Computed values

InAl4P4As (Imm2), (010) surface, 7.9 Å film by PBEsol -> E_vac − E_CBM 4.38 eV
Cl2CuFRb (I4/mcm), (100) facet, 7.3 Å thin film by r2SCAN -> vacuum work function 6.35 eV
AsBaSb (P3m1), (11-20) facet, 12.0 Å thin film by PET-OMAD-S (machine-learned potential) (remark: doubtful) -> surface energy per unit area 0.27 J/m^2
orthorhombic InO3Y, (100) facet, 8.7 Å thin film by r2SCAN+rVV10 -> surface energy per unit area 1.61 J/m^2
wurtzite SZn, substitutional Pt impurity at the Zn site, on 1 of 18 sublattice sites by HSE06 -> theoretical E_gap (HOMO-LUMO) 1.294 eV, net spin magnetic moment per cell 2 Bohr magnetons, largest atomic spin magnetic moment 0.981 Bohr magnetons
Mg4Pt2Y (P4_2/mnm) by r2SCAN -> lattice constant a 7.947 Å, length of lattice vector c 4.444 Å
BeAl2SiN4 (I-42m), Zn substituting for Al, 1 in 16 by DSH -> theoretical width of the largest electronic gap close to E_F 3.659 eV, net spin magnetic moment per cell 1 Bohr magnetons, largest atomic spin magnetic moment 0.150 Bohr magnetons
CaLi2Te4Th (P2/m), neutral interstitial Cu atom, simulation box of 32 atoms by r2SCAN -> maximum host-atom displacement 0.282 Å
Cd3S2Te (Imm2) by r2SCAN+D3(BJ)-ATM+SOC (remark: doubtful: it includes the strain energy of another functional's geometry) -> ΔH_f -0.72 eV atom⁻¹
Cl6NaSr2Tl (R3), substitutional In impurity at the Tl site, on 1 of 4 sublattice sites by DD-r2SCANH -> theoretical width of the largest electronic gap close to E_F 6.428 eV, theoretical E_gap (HOMO-LUMO) 6.428 eV
CoMnRuSn (F-43m), (110) facet, 6.4 Å thin film by PBEsol -> DOS within ~0.2 eV of E_F 1.066 states/eV per atom, spin polarization ratio near the Fermi energy 3.51 %, largest atomic spin magnetic moment 3.471 Bohr magnetons
rhombohedral FNdO, (11-20) facet, 3.9 Å thin film by PBEsol -> largest atomic spin magnetic moment 2.830 Bohr magnetons
Ni2SnU2 (P4/mbm) by LDA+SOC -> DOS within ~0.4 eV of E_F 2.177 states/eV per atom, largest atomic spin magnetic moment 0.545 Bohr magnetons, largest absolute orbital contribution to an atom's magnetic moment 0.462 Bohr magnetons
CoPTe (P2_1/c), (010) facet, 11.5 Å thin film by HSE06 -> theoretical minimum direct band gap 0.713 eV
Co4Ni3 (P6_3/m), neutral Ni-site vacancy, simulation box of 28 atoms by PBEsol (remark: doubtful) -> net spin magnetic moment per cell 33.44 Bohr magnetons
monoclinic ZrO2 (P21/c), Ru substituting for Zr, 1 in 8 by MACE-MPA-0+D3(BJ) (machine-learned potential) -> ΔE_sub 8.64 eV